Q: What does HSE06 give for SnCuTb3S7 (P6_3, no. 173)?
A: The electronic permittivity is 6.68, the refractive index is 2.58, the birefringence is 0.015, the reflectance below the gap is 0.195 and the electronic polarisability is 40.2 Å³ per formula unit.

Task: estimate the HSE06+SOC result for electron carriers in Sr2LiSiO4F (P2_1/m, no. 11).
Answer: Seebeck coefficient at 600 K (doping 1e+18 per cm³) -486 μV/K, Seebeck coefficient at 600 K (doping 1e+19 per cm³) -291 μV/K and Seebeck coefficient at 600 K (doping 1e+20 per cm³) -119 μV/K

Q: What does r2SCAN+rVV10 give for InGaSb2 (I-42d) (at 300 K)?
A: The median free path (heat carriers) is 340 nm, the median speed (heat carriers) is 2.1 km/s and the median lifetime (heat carriers) is 190 ps.

Q: What does r²SCAN give for strontium orthogermanate (Sr2GeO4) (P2_1/c, no. 14) (T = 300 K)?
A: The lattice thermal conductivity is 2.0 W/(m K), the isotopically pure lattice thermal conductivity is 2.0 W/(m K), the lattice thermal conductivity in 100 nm grains is 1.7 W/(m K), the lattice thermal diffusivity is 0.90 mm²/s, the isochoric heat capacity is 2.24 MJ/(m³ K) and the heat capacity weighted anharmonic linewidth percent of frequency is 3.4.